Computed values

compound; system; functional; remark; shortest Ti–Si bond [Å]; largest bond length d(Ti–Si) [Å]; titanium–carbon bond distance to the adsorbate [Å]
TiSi2(001) (Strukturbericht C54, clean surface); "surface Ti atom (bonded to 8 Si, and to C of the adsorbate; 0.1 Å below the adsorbate-free surface's top heavy atom; one of 2 alike) beside intact adsorbed CF, coverage 0.64 per nm²"; r2SCAN+rVV10; "the thin slab distorts; the surface is metastable, as it has a lower form; at best metastable, as a reacted form is lower"; 2.47; 2.83; 2.45